Formula; System; Method; Remark; Si–Cl distance (attacked atom to the molecule's Cl) [angstrom]
a-SiCN:H with 21 at.% H (modeled as Si46N32C26H28); reaction Si-H + HCl → Si-Cl + H2 of one molecule with one Si-H bond, at one 1.5 Å bond picked as typical, with the attacked Si bonded to H at 1.50, C at 1.82, C at 1.84 and C at 1.88 Å, and the leaving H to 1 Si, in the product; r2SCAN+rVV10; the glass is a bond-switching model; 2.12
Si52N56H16 supercell representing Si-rich amorphous SiN:H with 13 at% H; reaction Si-H + HCl → Si-Cl + H2 of one molecule with one Si-H bond, at one 1.48 Å bond picked as typical, with the attacked Si bonded to 1 H and 3 N, and the leaving H to 1 Si, in the product; r2SCAN+rVV10; the glass is a bond-switching model; 2.07